{"formula": "fluorite-type tin(IV) oxide", "sg": "Fm-3m, no. 225", "xc": "DFT-LDA", "ΔEf [eV/atom]": -1.85, "measured": "SnO2 (tetragonal, P42/mnm): formation enthalpy -577.6 kJ/mol (298.15 K)"}
{"formula": "tetragonal Pb2SbVO6", "sg": "P4/mmm, no. 123", "xc": "DFT (PBEsol)", "ρ_calc [g/cm^3]": 8.930, "average nearest-neighbor distance [Å]": 2.126, "lattice parameter along the a axis [Å]": 3.966, "length of lattice vector c [Å]": 8.076, "⟨d⟩ from the Sb site to its 6 NNs [Å]": 2.004}
{"formula": "orthorhombic ordered IrGe0.25Si0.75", "sg": "Pmc21, no. 26", "xc": "SevenNet-0 (machine-learned potential)", "Hill shear modulus [GPa]": 28.31, "VRH Young's modulus [GPa]": 79.24}
{"formula": "trigonal NbMo3S7Se", "sg": "P3m1, no. 156", "xc": "DFT-LDA", "N(E) within ~0.4 eV of EF [states/eV per atom]": 0.191}
{"formula": "orthorhombic ordered Hf0.5Zr0.5O2", "sg": "Cmmm, no. 65", "xc": "DFT (PBEsol)", "wavenumber of the lowest-lying optical phonon at the Brillouin zone centre (negative if imaginary) [1/cm]": 109.8}
{"formula": "tetragonal LaSc", "sg": "P4/mmm, no. 123", "case": "(001) biaxial strain, ε = +2%", "xc": "DFT (PBEsol)", "lattice parameter along the a axis [Å]": 3.690, "length of lattice vector c [Å]": 4.250, "ρ_calc [g/cm^3]": 5.275, "average nearest-neighbor distance [Å]": 3.365, "min. La–1NN distance [Å]": 3.365, "maximum first-shell La–neighbour separation r_max [Å]": 3.690}
{"formula": "VSn2", "sg": "P6422", "case": "+3.6% uniaxial strain along [0001], other dimensions held", "xc": "DFT (PBEsol)", "N(E) within ~0.2 eV of EF [states/eV per atom]": 0.651, "spin polarisation in the vicinity of the Fermi level [%]": 21.55, "max. atomic spin moment ms [Bohr magnetons]": 0.738, "energy difference ΔE with respect to the unstrained lattice [meV atom⁻¹]": 14.13, "uniaxial stress (tension positive) [GPa]": 6.605}
{"formula": "orthorhombic Co4Fe4CO", "sg": "Pmmm, no. 47", "xc": "DFT (PBEsol)", "ΔEf [eV/atom]": -0.04}
{"formula": "trigonal ordered Na0.5Li0.5S", "sg": "P3m1, no. 156", "xc": "DFT (PBEsol)", "remark": "without LO-TO splitting", "highest phonon wavenumber at q = 0 (without LO–TO splitting) [1/cm]": 456}
{"formula": "Ag4Bi", "sg": "Ccce", "case": "at 1.5 GPa", "xc": "DFT (PBEsol)", "N(E) within ~0.2 eV of EF [states/eV per atom]": 0.316}
{"formula": "ScBi2TiO6", "sg": "R3", "case": "-4.5% biaxial strain in the (0001) plane, other dimensions held", "xc": "DFT (PBE)", "average nearest-neighbor distance [Å]": 2.050, "min. Bi–1NN distance [Å]": 2.365, "maximum first-shell Bi–neighbour separation r_max [Å]": 2.545}
{"formula": "LiNbO3", "sg": "Pna21", "case": "+2.4% biaxial strain in the (001) plane", "xc": "HSE06@PBE", "theoretical min. direct gap [eV]": 4.832, "measured": "unstrained LiNbO3 (R3c): smallest direct gap 4.0 eV (single crystal, 298 K, direct transition)"}